[HSE06@PBE] Mg6S3SeTe2 (Pmm2, orthorhombic): computed smallest direct gap = 2.897 eV
[DFT-r2SCAN] ZrSnO4 (C2), +0.5% biaxial strain in the (001) plane: longest distance from Zr to its first shell of neighbours = 1.960 Å, strain normal to the (001) plane = -0.255 %
[HSE06@PBE] CsMgF3 (Pm-3m), on the lattice of RbMgF3: computed band gap = 9.4 eV
[DFT-PBEsol] chalcopyrite CdSiAs2 (remark: without LO-TO splitting): highest zone-center phonon = 381 cm-1